First-principles data

Task: estimate the r²SCAN+rVV10 result for the etch step (*C)3Si(OH) + HF(g) → (*C)3SiF + H2O(g) (HF replacing OH) on 4H-SiC(0001) surface with each topmost Si atom capped by one OH (0.98 nm² cell) (remark: on the hexagonally stacked one of this polytype's two terraces).
Answer: highest occupied orbital energy of the initial slab on the absolute vacuum scale -5.79 eV, E_LUMO (slab, before reaction, vs. vacuum) -3.01 eV, vacuum-aligned highest occupied level of the product slab, free of gaseous products -5.91 eV and vacuum-referenced energy of the slab's lowest unoccupied state after reaction and desorption of any volatile product -3.13 eV

Q: What does r²SCAN+rVV10 give for the etch step *OH + *OH → *O + H2O(g) (H2O forming from OH and a neighbouring OH; once the site has reacted with 2 HBr) on MgO(100) (clean surface) (1.41 nm² cell)?
A: The vacuum-aligned highest occupied level of the product slab, free of gaseous products is -5.69 eV, the vacuum-referenced energy of the slab's lowest unoccupied state after reaction and desorption of any volatile product is -2.87 eV and the dipole moment change Δμ_z per cell (z pointing out of the surface, after minus before the step, any volatile product removed) is 0.14 e Å.

Q: What does r²SCAN+rVV10 give for the etch step (*Si)3SiBr + H2O(g) → (*Si)2SiBr(OH) + *SiH (H2O breaking the Si-Si back bond) on Si(111):Br (1 Br per top Si) (1.15 nm² cell) (remark: its k-points omit Γ, so the gap may be too wide)?
A: The highest occupied orbital energy of the initial slab on the absolute vacuum scale is -5.68 eV and the E_LUMO (slab, before reaction, vs. vacuum) is -4.40 eV.

Task: estimate the r²SCAN+rVV10 result for a neutral Bi atom on Si's site in hydrogen-covered Si(001) with a (2×1) reconstruction (2.36 nm² cell) (remark: its k-points omit Γ, so the gap may be too wide).
Answer: highest occupied level of the slab (with Bi in the fourth atomic layer (between the dimer rows), relative to vacuum) -3.73 eV and lowest unoccupied level of the slab (with Bi in the fourth atomic layer (between the dimer rows), relative to vacuum) -3.63 eV

Task: estimate the r²SCAN+rVV10 result for the etch step (*O)SiF3 + COF2(g) → *OCOF + SiF4(g) (COF2 breaking the last Si-O back bond; once the site has reacted with 1 HF) on (0001) face of alpha-quartz SiO2 bearing 9.7 fluorine atoms per square nanometer (1.44 nm² cell) (remark: one edge is a state of the slab's back).
Answer: highest occupied orbital energy of the initial slab on the absolute vacuum scale -9.24 eV, E_LUMO (slab, before reaction, vs. vacuum) -2.67 eV, vacuum-aligned highest occupied level of the product slab, free of gaseous products -9.08 eV and vacuum-referenced energy of the slab's lowest unoccupied state after reaction and desorption of any volatile product -2.73 eV

Task: estimate the r²SCAN+rVV10 result for initially clean Ge(100)-p(2×2) with buckled dimers after adsorption of 12.5 F atoms per nm² (1.28 nm² cell) (remark: a rebuilt layer, which a real surface needn't reach; this method missed its lab check on level shifts).
Answer: slab VBM vs. vacuum -7.27 eV and conduction band minimum of the slab relative to vacuum -6.14 eV

Task: estimate the r²SCAN+rVV10 result for the etch step CHF3(g) → CF2 (near the surface, with no covalent bond to it) + F (on 1 Ga) + H (on 1 N) (CHF3 breaking its C-F bond) on bare GaN(10-10) (0.99 nm² cell).
Answer: highest occupied orbital energy of the initial slab on the absolute vacuum scale -5.88 eV, E_LUMO (slab, before reaction, vs. vacuum) -3.96 eV and change Δp in the outward component of the cell's electric dipole moment from the starting surface to the activated complex -0.15 e Å

Task: estimate the HSE06//r²SCAN+rVV10 result for hydroxylated m-HfO2 (-111) surface, terminal OH density 2.3 nm⁻² and bridging OH density 2.3 nm⁻², following replacement of 4.6 OH nm⁻² by F (1.31 nm² cell).
Answer: slab VBM vs. vacuum -8.07 eV and conduction band minimum of the slab relative to vacuum -2.08 eV